DFT results

## CdMnInBr5 (space group C2/c)
r2SCAN+U+rVV10 results
ΔH_f: -1.0 eV/atom

## NiV₂Se₄S₂ (space group C2/m)
r2SCAN+rVV10 results
ΔH_f: -0.7 eV/atom

## Cu3Ga4Se8 (space group P-4)
r²SCAN results
ΔH_f: -0.6 eV/atom

## LiGaH₃ (space group P2₁/c)
r²SCAN results
ΔH_f: -0.2 eV/atom

## ZrTi₄N (space group C2/c)
r²SCAN results
ΔH_f: -0.7 eV/atom

## SrVO3 (space group P-1)
r2SCAN+U results
ΔH_f: -2.9 eV/atom

## YbMg2FeH8 (space group P-3m1)
r²SCAN results
ΔH_f: -0.4 eV/atom

## MnPd4Al5 (space group P4/mmm)
r²SCAN results
ΔH_f: -0.8 eV/atom

## BaZnGa₂Al (space group I4̄m2)
r²SCAN results
ΔH_f: -0.4 eV/atom

## CaYRh₆B₄ (space group Pmmm)
r²SCAN results
ΔH_f: -0.7 eV/atom

## Nb₂RhPd (space group P4/mmm)
r²SCAN results
ΔH_f: -0.4 eV/atom

## Bi₃Zn₂Ta₃O₁₄ (space group R3̄m)
r²SCAN results
ΔH_f: -2.2 eV/atom

## Li4PmTm3Se8 (space group R-3m)
r²SCAN results
ΔH_f: -1.9 eV/atom

## YPd₄Au₃O₁₂ (space group Im3̄)
r²SCAN results
ΔH_f: -0.8 eV/atom

## Zr₂Ni₂Zn₃ (space group C2/m)
r²SCAN results
ΔH_f: -0.4 eV/atom

## ScFe₅ (space group F4̄3m)
r²SCAN results
ΔH_f: 0.0 eV/atom

## LaY₂Mg₂ (space group Cmcm)
r²SCAN results
ΔH_f: -0.1 eV/atom

## ordered K₀.₅Na₁.₅SeO₃ (space group P3̄)
r²SCAN results
ΔH_f: -1.6 eV/atom

## Ba₄SiSeI₂ (space group P2/m)
r2SCAN+rVV10 results
ΔH_f: -1.6 eV/atom

## MoCr5Rh6 (space group P2/m)
r²SCAN results
ΔH_f: -0.1 eV/atom

## Sr2LaPd4Ge4 (space group Immm)
r²SCAN results
ΔH_f: -0.8 eV/atom

## C₁₉H₁₆BrP (space group P2₁)
r2SCAN+rVV10 results
ΔH_f: 0.0 eV/atom

## K₃PaTe₈ (space group I4̄2m)
r2SCAN+rVV10 results
ΔH_f: -0.8 eV/atom

## ScPd₇Ga₂ (space group I4/mmm)
r²SCAN results
ΔH_f: -0.7 eV/atom